| formula | space group | system | method | remark | activation energy of diffusion at a fixed vacancy concentration [eV] |
|---|---|---|---|---|---|
| NiSi2 | Fm-3m | Rh migration by the vacancy mechanism, on Si's site, paired with a vacancy of Si | r2SCAN | this method missed its lab check; a lower, disordered structure isn't counted; may not be converged with the cell's size; an upper bound | 1.95 |
| Mo$_{3}$Si | Pm$\bar{3}$n | Ag diffusion via vacancies, on Mo's site, paired with a vacancy of Mo | RPBE on r²SCAN geometries | the same calculation in r2SCAN missed its lab check; an upper bound | 1.70 |
| RuSi | Pm-3m | Re migration by the vacancy mechanism, on Si's site, paired with a vacancy of Si | PBEsol on r²SCAN geometries | the same calculation in r2SCAN missed its lab check; may not be converged with the cell's size | 1.93 |
| Mo$_{3}$Al | Pm$\bar{3}$n | Ti diffusion via vacancies, on Mo's site, paired with a vacancy of Mo | PBEsol on r²SCAN geometries | the same calculation in r2SCAN missed its lab check; an upper bound | 3.41 |
| CoSi$_{2}$ | Fm$\bar{3}$m | Pt diffusion via vacancies, starting from Pt on Si's site and a vacancy of Si, whose lowest pair has Pt moved to Co's site | RPBE on r²SCAN geometries | the same calculation in r2SCAN missed its lab check; a structure wasn't relaxed in its final electronic state; an upper bound | 0.98 |
| TiSi | Pnma | Hf diffusion via vacancies, on Ti's site, paired with a vacancy of Ti, axes b < c < a | r2SCAN | this method missed its lab check | 3.45 |
| NbAl$_{3}$ | I4/mmm | Au diffusion via vacancies, on Al's site, paired with a vacancy of Al | RPBE on r²SCAN geometries | the same calculation in r2SCAN missed its lab check | 1.62 |
| Mo2C | Pbcn | In migration by the vacancy mechanism, on Mo's site, paired with a vacancy of Mo, axes a < c < b | optB86b-vdW on r²SCAN geometries | the same calculation in r2SCAN missed its lab check | 2.46 |
| V$_{2}$AlC | P6$_{3}$/mmc | Os diffusion via vacancies, on Al's site, paired with a vacancy of Al | RPBE on r²SCAN geometries | the same calculation in r2SCAN missed its lab check | 1.27 |
| IrSi | Pnma | Y diffusion via vacancies, on Ir's site, paired with a vacancy of Ir, axes b < a < c | RPBE on r²SCAN geometries | the same calculation in r2SCAN missed its lab check; the whole cell distorts, so it may depend on the cell's size; an upper bound | 1.56 |
| Pd$_{2}$Si | P$\bar{6}$2m | Ti diffusion via vacancies, on Pd's site, paired with a vacancy of Pd | PBEsol on r²SCAN geometries | the same calculation in r2SCAN missed its lab check | 1.42 |
| TaN | P$\bar{6}$m2 | Os diffusion via vacancies, on Ta's site, paired with a vacancy of Ta | r2SCAN | this method missed its lab check | 2.36 |
| TiAl3 | I4/mmm | W migration by the vacancy mechanism, starting from W on Al's site and a vacancy of Al, whose lowest pair has W moved to Ti's site | PBEsol on r²SCAN geometries | the same calculation in r2SCAN missed its lab check; a lower, disordered structure isn't counted; an upper bound | 0.80 |
| Ru2Al3 | I4/mmm | Mg migration by the vacancy mechanism, on Al's site, paired with a vacancy of Al | RPBE on r²SCAN geometries | the same calculation in r2SCAN missed its lab check; an upper bound | 0.86 |
| Ti$_{3}$SiC$_{2}$ | P6$_{3}$/mmc | Y diffusion via vacancies, on Si's site, paired with a vacancy of Si | PBEsol on r²SCAN geometries | the same calculation in r2SCAN missed its lab check | 1.01 |
| Nb$_{4}$N$_{3}$ | I4/mmm | Mn diffusion via vacancies, on Nb's site, paired with a vacancy of Nb | RPBE on r²SCAN geometries | the same calculation in r2SCAN missed its lab check | 3.04 |
| NiAl | Pm$\bar{3}$m | Si diffusion via vacancies, starting from Si on Ni's site and a vacancy of Ni, whose lowest pair has Si moved to Al's site | optB86b-vdW on r²SCAN geometries | the same calculation in r2SCAN missed its lab check; an upper bound | 1.82 |
| W$_{2}$C | P$\bar{3}$1m | Zn diffusion via vacancies, on W's site, paired with a vacancy of W | RPBE on r²SCAN geometries | the same calculation in r2SCAN missed its lab check | 2.71 |
| RhAl | Pm$\bar{3}$m | Zn diffusion via vacancies, on Al's site, paired with a vacancy of Al | r2SCAN | this method missed its lab check | 2.25 |
| RuTi | Pm$\bar{3}$m | Mn diffusion via vacancies, on Ti's site, paired with a vacancy of Ti | PBEsol on r²SCAN geometries | the same calculation in r2SCAN missed its lab check; may not be converged with the cell's size; an upper bound; a lower path may be missing | 2.85 |
| ZrSi$_{2}$ | Cmcm | Cu diffusion via vacancies, on Si's site, paired with a vacancy of Si, axes c < a < b | optB86b-vdW on r²SCAN geometries | the same calculation in r2SCAN missed its lab check | 1.38 |
| MoC | P$\bar{6}$m2 | Ir diffusion via vacancies, on Mo's site, paired with a vacancy of Mo | RPBE on r²SCAN geometries | the same calculation in r2SCAN missed its lab check | 2.88 |
| Ti$_{2}$N | P4$_{2}$/mnm | Bi diffusion via vacancies, on Ti's site, paired with a vacancy of Ti | r2SCAN | this method missed its lab check | 0.24 |
| VN | P$\bar{6}$m2 | Zn diffusion via vacancies, on N's site, paired with a vacancy of N | optB86b-vdW on r²SCAN geometries | the same calculation in r2SCAN missed its lab check; an upper bound; a structure wasn't relaxed in its final electronic state | 2.35 |
| ScAl | Pm-3m | Mo migration by the vacancy mechanism, on Al's site, paired with a vacancy of Al | optB86b-vdW on r²SCAN geometries | the same calculation in r2SCAN missed its lab check; the whole cell distorts, so it may depend on the cell's size; an upper bound | 2.91 |
| Ni$_{2}$Al$_{3}$ | P$\bar{3}$m1 | Cd diffusion via vacancies, on Al's site, paired with a vacancy of Al | RPBE on r²SCAN geometries | the same calculation in r2SCAN missed its lab check; an upper bound | 0.65 |